Calculations on L12 TiAl3 [Pm-3m] (+0.5% uniaxial strain along [110]) with revTPSS yield an electronic density of states near the Fermi level (within about 0.2 eV) of 0.582 states/eV per atom, an average Fermi velocity of 5.217 10⁵ m/s, a strain energy per atom of 0.139 meV atom⁻¹ and a uniaxial tensile stress (negative in compression) of 0.973 GPa.